HSE06 hybrid DFT gives the (101) surface of Ga2MgTe4 (I-42m, no. 121) (5.4-Å-thick slab) a ⟨d_NN⟩ of 2.552 angstrom, a slab thickness d between the centres of the outermost atoms of 4.375 angstrom and a shortest interatomic distance d_min of 2.475 angstrom.
DFT (PBEsol) gives a (100) film of FePt2Ni8 (about 12 Å thick (on the ordered crystal's own axes), with Mn for the outermost Pt) a ⟨d_NN⟩ of 2.421 angstrom, a z_max − z_min of the atomic positions of 11.41 angstrom and a distance from a substituent to the closest unsubstituted atom of the slab of 2.408 angstrom.
r2SCAN meta-GGA gives the (11-20) surface of Cu2AgNi (R3m, no. 160) (3.9-Å-thick slab) a ⟨d_NN⟩ of 2.447 angstrom, a slab thickness d between the centres of the outermost atoms of 2.965 angstrom and a shortest interatomic distance d_min of 2.227 angstrom.
r2SCAN meta-GGA gives the (110) surface of RuNbO4 (I41md) (4.8 Å film) a ⟨d_NN⟩ of 1.903 angstrom, a slab thickness d between the centres of the outermost atoms of 4.397 angstrom and a shortest interatomic distance d_min of 1.808 angstrom.